{"compound": "YCaTeSe", "space_group": "R3m, no. 160", "method": "r²SCAN+rVV10", "energy width ΔE of the hyperbolic window [eV]": 0.26, "average interband contribution to Im(ε) in the 800–2500 nm range": 4.3}
{"compound": "In3RhMgLa", "space_group": "Pmma, no. 51", "method": "DFT-r2SCAN", "energy width ΔE of the hyperbolic window [eV]": 0.00, "average interband contribution to Im(ε) in the 800–2500 nm range": 25}
{"compound": "In2Cu5Ba", "space_group": "Immm, no. 71", "method": "DFT-r2SCAN", "energy width ΔE of the hyperbolic window [eV]": 0.00, "average interband contribution to Im(ε) in the 800–2500 nm range": 45}
{"compound": "Pt4Sr2GeSi3", "space_group": "P-4m2, no. 115", "method": "DFT-r2SCAN", "energy width ΔE of the hyperbolic window [eV]": 0.00, "average interband contribution to Im(ε) in the 800–2500 nm range": 38}
{"compound": "Ti2Zn2C", "space_group": "R-3m", "method": "DFT-r2SCAN", "energy width ΔE of the hyperbolic window [eV]": 0.00, "average interband contribution to Im(ε) in the 800–2500 nm range": 51}
{"compound": "Sc5AsS5", "space_group": "C2/m, no. 12", "method": "DFT-r2SCAN", "energy width ΔE of the hyperbolic window [eV]": 0.00, "average interband contribution to Im(ε) in the 800–2500 nm range": 5.9}
{"compound": "Au2IrSc4", "space_group": "R-3m, no. 166", "method": "DFT-r2SCAN", "energy width ΔE of the hyperbolic window [eV]": 0.00, "average interband contribution to Im(ε) in the 800–2500 nm range": 35}
{"compound": "Sc2Pd4Zn3", "space_group": "C2/m", "method": "DFT-r2SCAN", "energy width ΔE of the hyperbolic window [eV]": 0.00, "average interband contribution to Im(ε) in the 800–2500 nm range": 41}
{"compound": "WNb", "space_group": "P4/nmm, no. 129", "method": "DFT-r2SCAN", "energy width ΔE of the hyperbolic window [eV]": 0.00, "average interband contribution to Im(ε) in the 800–2500 nm range": 33}
{"compound": "AlAgLa2", "space_group": "P4/mmm, no. 123", "method": "DFT-r2SCAN", "energy width ΔE of the hyperbolic window [eV]": 0.00, "average interband contribution to Im(ε) in the 800–2500 nm range": 34}
{"compound": "Zn3Mg2Sr", "space_group": "Cmcm, no. 63", "method": "DFT-r2SCAN", "energy width ΔE of the hyperbolic window [eV]": 0.00, "average interband contribution to Im(ε) in the 800–2500 nm range": 48}
{"compound": "CuCaP", "space_group": "P-6m2, no. 187", "method": "DFT-r2SCAN", "energy width ΔE of the hyperbolic window [eV]": 0.09, "average interband contribution to Im(ε) in the 800–2500 nm range": 0.38}
{"compound": "CoCeSi", "space_group": "P4/nmm, no. 129", "method": "DFT-r2SCAN", "energy width ΔE of the hyperbolic window [eV]": 0.00, "average interband contribution to Im(ε) in the 800–2500 nm range": 28}
{"compound": "Ag4Mg8Y", "space_group": "I4/mmm, no. 139", "method": "DFT-r2SCAN", "energy width ΔE of the hyperbolic window [eV]": 0.00, "average interband contribution to Im(ε) in the 800–2500 nm range": 43}
{"compound": "WTi2", "space_group": "I4/mmm, no. 139", "method": "DFT-r2SCAN", "energy width ΔE of the hyperbolic window [eV]": 0.00, "average interband contribution to Im(ε) in the 800–2500 nm range": 34}
{"compound": "Ti8C4O3", "space_group": "C2/m", "method": "DFT-r2SCAN", "energy width ΔE of the hyperbolic window [eV]": 0.00, "average interband contribution to Im(ε) in the 800–2500 nm range": 37}
{"compound": "GaCu2Y2", "space_group": "Immm, no. 71", "method": "DFT-r2SCAN", "energy width ΔE of the hyperbolic window [eV]": 0.00, "average interband contribution to Im(ε) in the 800–2500 nm range": 37}
{"compound": "PdLa", "space_group": "Cmcm, no. 63", "method": "DFT-r2SCAN", "energy width ΔE of the hyperbolic window [eV]": 0.00, "average interband contribution to Im(ε) in the 800–2500 nm range": 18}
{"compound": "Al5RhLa", "space_group": "P4/mmm, no. 123", "method": "DFT-r2SCAN", "energy width ΔE of the hyperbolic window [eV]": 0.00, "average interband contribution to Im(ε) in the 800–2500 nm range": 24}
{"compound": "Ag3Mg2Ca", "space_group": "P4/mmm, no. 123", "method": "DFT-r2SCAN", "energy width ΔE of the hyperbolic window [eV]": 0.00, "average interband contribution to Im(ε) in the 800–2500 nm range": 34}
{"compound": "Y2CuZn2", "space_group": "Immm", "method": "DFT-r2SCAN", "energy width ΔE of the hyperbolic window [eV]": 0.00, "average interband contribution to Im(ε) in the 800–2500 nm range": 41}
{"compound": "GaRu2CaC", "space_group": "Cmcm, no. 63", "method": "DFT-r2SCAN", "energy width ΔE of the hyperbolic window [eV]": 0.00, "average interband contribution to Im(ε) in the 800–2500 nm range": 40}
{"compound": "La3SbSe2", "space_group": "P-3m1, no. 164", "method": "r²SCAN+rVV10", "energy width ΔE of the hyperbolic window [eV]": 0.00, "average interband contribution to Im(ε) in the 800–2500 nm range": 6.9}
{"compound": "Ca5Pt2Au2", "space_group": "Cmce", "method": "DFT-r2SCAN", "energy width ΔE of the hyperbolic window [eV]": 0.00, "average interband contribution to Im(ε) in the 800–2500 nm range": 32}
{"compound": "Al2Ir3La", "space_group": "P6/mmm, no. 191", "method": "DFT-r2SCAN", "energy width ΔE of the hyperbolic window [eV]": 0.00, "average interband contribution to Im(ε) in the 800–2500 nm range": 37}
{"compound": "Bi3Au8Sr", "space_group": "R3m, no. 160", "method": "DFT-r2SCAN", "energy width ΔE of the hyperbolic window [eV]": 0.00, "average interband contribution to Im(ε) in the 800–2500 nm range": 41}
{"compound": "MgIn4SnS8", "space_group": "R3m", "method": "DFT-r2SCAN", "energy width ΔE of the hyperbolic window [eV]": 0.00, "average interband contribution to Im(ε) in the 800–2500 nm range": 0.94}
{"compound": "Cu6AlSn", "space_group": "Pmm2", "method": "DFT-r2SCAN", "energy width ΔE of the hyperbolic window [eV]": 0.00, "average interband contribution to Im(ε) in the 800–2500 nm range": 15}
{"compound": "GaMg14Sb", "space_group": "P-6m2, no. 187", "method": "DFT-r2SCAN", "energy width ΔE of the hyperbolic window [eV]": 0.00, "average interband contribution to Im(ε) in the 800–2500 nm range": 83}
{"compound": "Ni3Si", "space_group": "I4/mmm, no. 139", "method": "DFT-r2SCAN", "energy width ΔE of the hyperbolic window [eV]": 0.00, "average interband contribution to Im(ε) in the 800–2500 nm range": 38}
{"compound": "CaMg3Au4", "space_group": "P4/mmm", "method": "DFT-r2SCAN", "energy width ΔE of the hyperbolic window [eV]": 0.00, "average interband contribution to Im(ε) in the 800–2500 nm range": 36}
{"compound": "Ba3In2GeSi", "space_group": "Imm2", "method": "DFT-r2SCAN", "energy width ΔE of the hyperbolic window [eV]": 0.22, "average interband contribution to Im(ε) in the 800–2500 nm range": 10}